DFT results

formula  functional  electron barrier from the first layer into the second [eV]  hole barrier from the first layer into the second [eV]  theoretical first layer's gap [eV]  theoretical second layer's gap [eV]
In0.6875Ga0.3125As0.8125Sb0.1875/In0.5625Ga0.4375As0.6875Sb0.3125 on GaSb(110)  HSE06+SOC  0.118  -0.090  0.101  0.128